- Ir(MeCp)(cod)–purge–CH₃CH₂I–purge–H₂–purge cycle for thermal ALD of Ir on Ir(111), doses: 10 Pa for 2 s then 100 Pa for 10 s then 100 Pa for 10 s, with 5 s purges, cod: 1,5-cyclooctadiene: a mean-field microkinetic model on RPBE//rev-vdW-DF2 (worse than guessing on published processes) (remark: this model missed its lab check; the model has no sink for the precursor's carbon, so any that stays limits growth; no growth of Ir; that may be false, as this functional puts deposition too far uphill) net Ir growth per cycle (100 °C) 0.00 atoms/nm²